Computed values

c-elemental silicon, substitutional vanadium, charge -1, spin 1, about Td symmetry, nucleus: Si with 4 Si at 2.35 to 2.36 Å, 5.95 Å from the atom with the most spin, mean of 12 alike by HSE06 hybrid DFT (remark: the isotropic part lacks core polarization) → principal ²⁹Si hyperfine value (smallest in size) 2.21 MHz, principal ²⁹Si hyperfine value (middle in size) 2.30 MHz, principal ²⁹Si hyperfine value (largest in size) 2.86 MHz